* a free-standing (101) film of 8 cation layers cut from polar orthorhombic (Pca21) HfO2, polar axis c, with 1 × (O added as a peroxide) on each face per 36 Å² cell: r2SCAN+rVV10 (remark: not checked against measurements; includes the effect of the field from its faces' net charge; the bare film is only metastable; it may have no barrier to the lower form; only metastable) ΔE per O added as peroxide (from bare film + O2, ΔE < 0 favourable) -0.426 eV
* 4H-SiC, Sc-on-Si substitution neighboring a B-on-Si substitution (Sc_Si–B_Si), charge-state-specific ground-state geometry: r2SCAN meta-GGA (remark: not checked against measurements) relaxation volume (charge state -1, electron reservoir at the VBM) 2.5 Å³, relaxation volume for q = -1, EF at the CBM 2.1 Å³, rate of change of the formation energy with equibiaxial tensile strain in (001), charge -1, Fermi level at the top of the valence band -98 meV/%, dE_f/dε for uniaxial stress ∥ [100] (ε > 0 in tension, q = -1, EF = E_VBM, min. over orientations) -41 meV/%, max ∂E_form/∂ε for [100] uniaxial stress, tension positive, maximum taken over orientations, charge state q = -1, εF = VBM -35 meV/%
* elementary step MoO2Br2* → MoO2Br* + Br* on NH-covered Mo(321) with 12.6 preadsorbed NH per nm², supercell area of 1.11 nm²: rev-vdW-DF2 (remark: this method missed its lab check on clean surfaces' barriers; the clean surface's value is doubtful) transition-state energy relative to that on the clean surface, both referenced to the gas phase 2.83 eV
* gaseous Cr(C2H4)(CO)4, name: tetracarbonyl(ethylene)chromium: binary-encounter-Bethe (BEB) theory on Hartree-Fock orbitals with an ωB97M-V threshold (remark: not checked against measurements) total electron-impact ionization cross section at the peak 18.6 Å², electron kinetic energy at the ionisation cross-section peak (E_peak) 93 eV